| Compound | Space group | System | Functional | Remark | Result |
|---|---|---|---|---|---|
| CaAu4Si2 | Cmmm | - | r²SCAN | - | root mean square Fermi velocity 8.35 10⁵ m/s; ωp (E ∥ a) 6.35 eV; b-axis plasma energy ħω_p 5.67 eV; Drude plasma frequency for E ∥ c 6.12 eV |
| Ba4SnSb | I41/amd | - | r²SCAN+rVV10 | - | volume per atom 47.3 Å^3/atom |
| Mg2Ga2Se4S | P-3m1 | - | rev-vdW-DF2 | - | E_f -0.93 eV per atom |
| Ba3B2S6 | C2/c | - | r²SCAN | - | calculated VBM–CBM gap 2.50 eV |
| Ba2Ag2Sn | C2/c | - | r²SCAN+rVV10 | - | modulus of rigidity (G) 18 GPa; Young's modulus 47 GPa |
| NaZn4Sb3 | P63/mmc | - | r²SCAN+rVV10 | - | spectral bandwidth of optical hyperbolicity 0.00 eV; C*ab 6; lightness L* 72.2; CIELAB a* -2; CIE b* -6; flat-surface solar absorptance 59 % |
| chalcopyrite InGaP2 | I-42d | - | r²SCAN+rVV10 | - | crystal density 4.53 g/cm3; signed distance to the hull of all other phases (positive above) 10 meV atom⁻¹; E_coh per atom 3.62 eV per atom |
| Y3ThAs4(201) slab | Cmmm | - | r²SCAN | - | vacuum work function 3.32 eV |
| NaNiCo3O8 | C2/m | - | r²SCAN+U | - | largest atom-resolved magnetic moment 1.03 μB; magnetization 0.00 T; ferromagnetic stabilization energy relative to the lowest competing magnetic order -13 meV per magnetic atom |
| Ag2CuTaTe4 | P-42m | - | HSE | - | calculated minimum vertical gap between the valence and conduction bands 2.23 eV; calculated band-gap energy (incl. SOC) 1.65 eV |
| NiCuAl | P4mm | - | r²SCAN | - | E_f -0.39 eV per atom |
| Er2AlS | Cmcm | temperature: 300, mass of: S, mass: 96.0 | Boltzmann equation in r²SCAN, with S's mass set to 96 | without scattering by electrons; metallic, and in good metals electrons carry most of the heat; the lattice part leaves out scattering by electrons, so may be too high | average lattice thermal conductivity at 300 K (BTE, r2SCAN) with the atomic mass of one element changed 6.01 W/m-K; phonon thermal conductivity κph in the highest-κ direction at 300 K, from the Boltzmann equation with r2SCAN and a modified mass for one element 7.35 W/m-K; smallest principal component of the lattice thermal conductivity tensor at 300 K from the Boltzmann transport equation with r²SCAN and a modified mass for one element 4.25 W/m-K; r2SCAN-BTE phonon thermal conductivity anisotropy factor (highest/lowest direction) at 300 K after changing the atomic mass of one element 1.73; isotopically pure average lattice thermal conductivity at 300 K (r2SCAN, BTE, one element's mass changed) 6.05 W/m-K; lattice thermal conductivity along the a axis at 300 K from the Boltzmann transport equation in r2SCAN with the atomic mass of one element changed 6.42 W/m-K |
| SrTeO4 | Pbcn | - | G0W0 with spin-orbit coupling | - | calculated VBM–CBM gap 5.43 eV |
| In6S7(001) slab | P21/m | - | r²SCAN+rVV10 | may be polar | surface energy per unit area 0.51 J/m^2 |
| orthorhombic perovskite BaPbO3 | - | - | HSEsol | - | magnetic moment per atom 0.00 Bohr magnetons per atom |
| Fe2Co3Al | Cmmm | - | phonons alone in PBEsol, with the spins held in order, at 300 K | - | phonon-limited electron MFP at 300 K 26.7 nm; ρph(300 K) 5.53 micro-ohm cm |